First-principles data

r²SCAN+rVV10 gives MoNS (space group R$\bar{3}$m) (orbitals: Mo N S) a relative S-p weight at the conduction band edge of the isolated layer of 11 %.